According to HSE06, a vacancy–Ga defect pair (V_O–Ga_Zr) in baddeleyite (ZrO2) (charge +2, spin 1/2, on the O site with 3 Zr at a mean 2.09 Å, about C1 symmetry, nucleus: Zr with 6 O at 2.02 to 2.20 Å, 2.18 Å from the atom with the most spin) (remark: the isotropic part is numerically unsure by about 3 MHz; the isotropic part lacks core polarization) has a zirconium-91 principal hyperfine coupling (smallest in magnitude) of 12.6 MHz, an intermediate-magnitude principal value of the ⁹¹Zr hyperfine tensor of 13.5 MHz and a zirconium-91 principal hyperfine coupling (largest in magnitude) of 14.8 MHz.